First-principles data

We ran DFT-PBEsol on the (110) surface of Ca2AuN in Cmcm (6.8 Å film) and found that its CBM depth below vacuum is 2.47 eV.
We ran r2SCAN+rVV10 on a (010)-oriented SrW₂O₆ surface in C2/m, monoclinic (d_slab = 8.8 Å) and found that its CBM depth below vacuum is 4.23 eV.